The reaction Zr* + 4 F* + 4 CF3COOH(g) → Zr vacancy + Zr(CF3COO)4(g) + 4 HF(g) at a top Zr atom (originally bonded to 6 F; already out on the surface, 6.4 Å from its lattice site) on fluorinated monoclinic ZrO2(-111), with 18.0 F per nm² (in a rebuilt form of the surface, 1.33 nm² cell) was studied in HSE06-D3(BJ)//r2SCAN+rVV10 (remark: r2SCAN+rVV10 missed its lab check on which materials etch; the surface has many rebuilt forms, and lower ones may exist; the surface is metastable, as it has a lower form), where its overall reaction energy per atom removed equals 3.35 eV.

the reactant complex of the gas-phase ligand exchange TiHCpCl2 + BH3 → TiH2CpCl + BH2Cl (singlet state) was studied in ωB97X-D3(BJ), where its MBO of the extra H–B bond between the two reactants equals 0.63 and its net charge of the first reactant fragment from Hirshfeld population analysis equals 0.15 e.